compound & space group & system & method & remark & result \\
\hline
fluorinated monoclinic HfO2(-111), with 18.3 F per nm² & - & O atom (bonded to C, and to Hf of the surface) of intact adsorbed HCOOH, coverage 0.76 per nm² & r2SCAN on r2SCAN+rVV10 geometries & the surface is metastable, as it has a lower form; a bond of the surface opens & ground-state QTAIM charge of O -1.24 e; final-state Bader charge of O, including the core-hole charge -0.71 e; adsorbate's uptake of Bader electrons in response to core ionisation (overstates the charge transfer) 0.16 \\
amorphous In-Ga-Zn oxide (In:Ga:Zn = 1:3:2) & - & nearest metal to an H on metal at an O vacancy holding two H (charge +2) & HSE06 ΔSCF on r2SCAN geometries & not checked against measurements; a learned potential made the glass; some sites include a lasting rearrangement of the glass & 1σ width of the Ga 2p core-level shift (CLS) distribution for the 6 sites where that species is Ga 0.48 eV \\
polar o-Hf$_{0.5}$Zr$_{0.5}$O$_{2}$ with 12.5% of the cations replaced by Nd and 3.12% of the O sites left vacant as compensation & - & stress-free, one quasi-random Hf14Zr14Nd4O62 cell & LDA & not checked against measurements & polycrystalline bulk modulus in the Hill approximation 215 GPa; shear modulus (Voigt–Reuss–Hill average) 88 GPa \\
amorphous SiO$_{2}$ with 4.1 OH/nm² & - & reaction O-H* + Ru(dmbd)(CO)3 → O-Ru(CO)3(dmbd·H)* (Ru(dmbd)(CO)3 = tricarbonyl(2,3-dimethylbutadiene)ruthenium) at a full inhibitor layer of bis(dimethylamino)dimethylsilane (bound by SiMe2(NMe2)2 + H* → SiC4H12N* + C2H7N; 2.1 per nm²), 1.45 nm² cell & r2SCAN+rVV10 & one patch of a glass that a learned potential made; the slab has a lower form & QTAIM charge of the reacting O atom at the transition state -1.45 e; QTAIM charge of the reacting H atom at the transition state 0.47 e; QTAIM charge of the reacting Ru atom at the transition state 1.07 e; QTAIM charge of the reacting C atom at the transition state -0.36 e \\
bare W(110) surface & - & reaction [C2H6N]* + Ru(EtCp)2 → EtCp* + [C2H6N]Ru(EtCp) (Ru(EtCp)2 = bis(ethylcyclopentadienyl)ruthenium) at a full inhibitor layer of bis(dimethylamino)dimethylsilane (bound by SiMe2(NMe2)2 → SiC4H12N* + C2H6N*; 1.3 per nm²), 1.48 nm² cell, gas at 10 Pa & transition-state theory on optB88-vdW//r2SCAN+rVV10 & not checked against measurements; from a constrained structure, not a true saddle; with estimated vibrations & lg(k/s⁻¹) for the reaction starting from the adsorbed state, 250 °C -30.6 \\
In-doped wurtzite Al$_{0.75}$Sc$_{0.25}$N with In on 12.5% of cation sites & - & stress-free, one quasi-random Al30Sc12In6N48 cell, single domain & LDA & not checked against measurements & elastic constant C$_{11}$ 303 GPa; elastic constant C$_{12}$ 147 GPa; elastic constant C$_{13}$ 130 GPa; elastic constant C$_{33}$ 235 GPa; elastic constant C$_{44}$ 89 GPa \\
Si(100)(2×1) with two H atoms per dimer (one on each Si) & - & etch step (*Si)2(*SiH)SiF + HF(g) → (*Si)(*SiH)SiF2 + *SiH (HF breaking the Si-Si back bond; biaxially strained by +2%), 1.23 nm² cell & r2SCAN+rVV10 & this method missed its lab check on barriers & forward barrier from the adsorbed state 1.53 eV; TS energy relative to isolated reactants 1.13 eV; reverse barrier 2.09 eV \\
gas-phase reaction Zn(N(CH3)2)(C2H5) → ZnH(N(CH3)2) + C2H4 & - & - & PBE0-D3(BJ) & the same calculation in ωB97M-V missed its lab check on main-group barriers & activation enthalpy at 298 K (one step) 197.5 kJ mol⁻¹; activation entropy of an individual reaction step at 298 K and 1 bar -26 J/(mol K) \\
In-Ga-O in the amorphous phase (In:Ga at. ratio 3:1) & - & In atom (neighbours O at 2.09, 2.13, 2.16, 2.17 and 2.35 Å; H at 1.90 Å; nearest metal In at 3.05 Å; 1.9 Å from the defect) at interstitial H (charge -1; as H on metal; nearest metals In at 1.9 Å, In at 2.0 Å, In at 3.2 Å, In at 3.4 Å and In at 3.5 Å) & HSE06 on r2SCAN geometries & such values missed their lab check, which had only other elements; a learned potential made the glass; usually not the lowest form at this charge & QCC C_Q for In-115 114 MHz; asymmetry η$_{Q}$ of the quadrupole coupling tensor 0.83 \\
the gas-phase reaction Al(NMe2)2(OiPr) → Al(NMe2)(OiPr) + NMe2 & - & - & PBE0-D3(BJ) & - & d$_{reactant}$(Al-N), leaving ligand 1.775 Å; total WMBO to the leaving ligand 0.84; compliance-based force constant of the bond that breaks 378 N/m; q$_{Bader}$(LG), reactant (LG = leaving group) -0.81 e; vertical electronic dissociation energy (unrelaxed fragments) 376 kJ mol⁻¹ \\
gas-phase reaction Ga(nPr)3 → Ga(nPr)2 + nPr & - & - & a collision-limit estimate on CCSD(T)//PBE0-D3(BJ) & not checked against measurements & upper bound on log10(k∞/s⁻¹) at 200 °C -12.6; upper bound on log10(k∞/s⁻¹) at 300 °C -6.7; upper bound on log10(k∞/s⁻¹) at 400 °C -2.5 \\
PtAl & P2$_{1}$3, no. 198 & unsupported (100) film with a thickness of 0.49 nm, made, 4 atomic layers, both faces Al/Pt-terminated and cut 0.92 Å above the next Al/Pt layer & RPBE on rescaled r2SCAN geometries & not checked against measurements & energy per atom relative to the bulk crystal at 0 K 0.460 eV per atom; effective surface energy γ$_{eff}$ at 0 K (excess energy per nominal area) 1.21 J m-2 \\
amorphous Al$_{2}$O$_{3}$ with 7.2 OH/nm² & - & reaction phenol → OPh* + H* (by O-H scission), 1.11 nm² cell & rev-vdW-DF2//r2SCAN+rVV10 & r2SCAN+rVV10 missed its lab check on barriers; a lower path may exist; includes a surface proton's move; one patch of a glass that a learned potential made; the slab has a lower form & activation energy E$_{a}$ referenced to the adsorbed state 0.75 eV \\
Ag & Fm-3m & slip by 1/6[11-2] on (111), under 3% compressive strain along the plane's normal, counting the work against that constant stress & r2SCAN & - & Burgers vector magnitude of the slip 1.676 Å \\
otherwise H-covered 4H-SiC(11-20) & - & reaction SiCl4(g) → SiCl3* + Cl* (dissociative adsorption; SiCl3 goes to the C atom and Cl to the Si atom) at two bonded surface atoms (bare Si and bare C), 1.07 nm² cell & ωB97M-V//r2SCAN+rVV10 & r2SCAN+rVV10 missed its lab check on barriers & E$_{a}$ (relative to the adsorbed state) 0.50 eV; E$_{TS}$ relative to separated reactants -0.09 eV; reverse barrier 1.68 eV; overall kinetic barrier (largest cumulative energy climb between any state and a later one) 0.50 eV \\
gaseous B(OMe)3 & - & name: trimethoxyborane & ωB97M-V//ωB97X-D3(BJ) & - & energy change on structural relaxation of the cation after vertical ionization -0.37 eV \\
the reaction IrO(cod)* → IrO* + cod* on Ir(111) & - & cod: 1,5-cyclooctadiene & rev-vdW-DF2 & this method puts whole depositions too far uphill & energy change of the surface reaction, each species adsorbed on its own 0.11 eV \\
InGaZnO$_{4}$ & P2/m, no. 10 & $\mathrm{Se_{O}}$ center, Ga and Zn ordered in rows, charge 0, on the O site with 1 Ga at 1.94 Å and 3 In at 2.21 to 2.23 Å, atom: Ga with 4 O at 1.90 to 1.93 Å and 1 Se at 2.30 Å, 2.3 Å from the defect & PBEsol ΔSCF on r2SCAN geometries & such values missed their lab check, which had only other elements & Ga 2p core-level binding energy shift from the defect-free crystal 0.08 eV \\
gas-phase reaction GeCl3(NHtBu) → GeCl3(NH2) + Me2C=CH2 & - & - & transition-state theory on ωB97M-V//PBE0-D3(BJ) & not checked against measurements & log10 k$_{uni}$ (s⁻¹) in the high-pressure limit at 200 °C -15.6; log10 k$_{uni}$ (s⁻¹) in the high-pressure limit at 300 °C -10.4; log10 k$_{uni}$ (s⁻¹) in the high-pressure limit at 400 °C -6.8 \\
diamond-cubic Ge & - & $\mathrm{Au_{i}}$ center, charge +1, no free-carrier scattering, 1e20 defects/cm³ & PBEsol (partly with r2SCAN force constants) + T-matrix and Boltzmann transport & the same calculation in r2SCAN missed its lab check on dopants that give free carriers; the host's gap nearly or wholly closes in this functional; rough, as an atom is too loosely held to be harmonic; sensitive to a small gap between the defect's levels & average rate of phonon scattering by defects at 0.5 THz from bond-stiffness changes alone 0.073 ns⁻¹; average rate of phonon scattering by defects at 1 THz from bond-stiffness changes alone 1.9 ns⁻¹; average rate of phonon scattering by defects at 1.5 THz from bond-stiffness changes alone 110 ns⁻¹; average rate of phonon scattering by defects at 2 THz from bond-stiffness changes alone 95 ns⁻¹; average rate of phonon scattering by defects at 3 THz from bond-stiffness changes alone 75 ns⁻¹; average rate of phonon scattering by defects at 4 THz from bond-stiffness changes alone 170 ns⁻¹ \\
AlClI$_{2}$* on γ-TiAl(110) with Al termination & - & - & detailed balance with unit sticking on rev-vdW-DF2 & this method missed its lab check on binding energies & base-10 logarithm of the desorption rate constant in s⁻¹ at 200 °C -5.5; base-10 logarithm of the desorption rate constant in s⁻¹ at 300 °C -1.6; base-10 logarithm of the desorption rate constant in s⁻¹ at 400 °C 1.2 \\
gas-phase reaction V(vinyl)4 → V(vinyl)3 + vinyl & - & - & a collision-limit estimate on CCSD(T)//PBE0-D3(BJ) & not checked against measurements & upper bound on log10(k∞/s⁻¹) at 200 °C -5.1; upper bound on log10(k∞/s⁻¹) at 300 °C -0.8; upper bound on log10(k∞/s⁻¹) at 400 °C 2.1 \\
reactant complex of the gas-phase protolysis Cu(Me-amd) + HI → CuI + HMe-amd & - & singlet; HMe-amd: N,N'-dimethylacetamidine, Me-amd: N,N'-dimethylacetamidinate & ωB97M-V//ωB97X-D3(BJ) & not checked against measurements & 298 K enthalpy referenced to the isolated reactants -83.5 kJ mol⁻¹ \\
S substituting for Ru at the Σ3 (111)[1-10] symmetric tilt grain boundary in CsCl-type RuAl & - & most stable site, one solute atom per 0.62 nm² & r2SCAN & - & distance between the sulfur solute and its closest ruthenium neighbor 2.27 Å; distance between the sulfur solute and its closest aluminum neighbor 2.52 Å; Bader charge of the S solute -1.22 e; sulfur solute atomic volume from Voronoi analysis 13.8 Å3 \\